Simulation summary

Compound & Symmetry & System & Theory & Remark & Result \\
\hline
Mn$_{2}$Co$_{8}$Pt$_{10}$B & R-3m, #166 & - & r2SCAN & - & calculated band gap 0.0 eV \\
ThNi$_{2}$Si$_{2}$C & I4/mmm, #139 & - & r2SCAN & - & calculated band gap 0.0 eV \\
Hf$_{2}$Ti$_{4}$N$_{5}$ & C2/m, #12 & - & r2SCAN & - & magnetization M 0.0 μ_B/atom \\
CdInF3 & Pnma & - & r²SCAN+rVV10 & - & volume per atom 17 Å³/atom \\
Y5Al3Se12 & Ia-3d & - & HSE06 & - & calculated direct gap E$_{g}$^dir 1.93 eV; calculated E$_{gap}$ with SO coupling 1.82 eV \\
K3Ga7Ge3 & P4/nmm & - & r²SCAN+rVV10 & - & volume per atom 22 Å³/atom \\
Hf$_{2}$CN & P6$_{3}$/mmc, #194 & (20-21) face & r2SCAN & - & surface energy σ 2.3 J m⁻² \\
SrMg3ZnTe5 & P213 & - & r²SCAN+rVV10 & - & magnetization M 0.0 μ_B/atom \\
P$_{2}$O$_{5}$ & P321, #150 & (0001) face & r2SCAN & - & surface energy σ 0.4 J m⁻² \\
Sc$_{12}$Co$_{2}$IrSnSi$_{2}$ & Immm, #71 & - & r2SCAN & - & volume per atom 20 Å³/atom \\
GdBi17Sb6Se36 & Pm & - & r²SCAN+rVV10 & - & shear modulus G 11 GPa; modulus of elasticity in tension 30 GPa \\
CuReO4 & I-4 & (121) surface & r²SCAN+U+rVV10 & perhaps lowered by a distortion & surface energy σ 0.6 J m⁻² \\
PbS4 & P41212 & - & r²SCAN+rVV10 & - & density 4.34 g cm⁻³; decomposition energy ΔE$_{d}$ (compound minus competing phases) 74 meV/atom; cohesive energy 3.25 eV atom⁻¹ \\
Mg$_{2}$ZnTeO$_{6}$ & Pna2$_{1}$, #33 & - & r²SCAN+rVV10 & - & magnetization M 0.0 μ_B/atom \\
kesterite Cu$_{2}$BeSnSe$_{4}$ & - & - & HSE06 & - & energy cost of the most favourable interchange of two atoms of different species 0.50 eV \\
Ba$_{3}$Y$_{2}$Zr$_{2}$Si$_{16}$N$_{28}$ & Cm, #8 & - & r2SCAN & - & enthalpy of formation -1.4 eV atom⁻¹ \\